First-principles data

We ran RPBE//rev-vdW-DF2 on cyclo[CH2CH2CH2CH2CH]* → cyclo[CH2CH2CH2CHCH]* + H* on Rh(100) (remark: not checked against measurements) and found that its reaction energy relative to isolated adsorbed species, without coadsorbate interactions is -0.30 eV.